{"formula": "GaN", "case": "v_{N}, net spin 0 μB at charge +1 and 1 μB at charge 0", "xc": "HSE06", "remark": "such values missed their lab check", "ΔE_rel at q = +1, initial geometry q = 0 [eV]": 0.79, "Huang–Rhys factor on the q = +1 potential energy surface, starting from the q = 0 structure": 27, "1D effective phonon energy ħΩ, charge +1, +1/0 CCD [meV]": 25, "1D effective phonon energy ħΩ, charge 0, +1/0 CCD [meV]": 25, "FWHM at 0 K of the luminescence from hole capture by a centre of charge 0 [eV]": 0.41}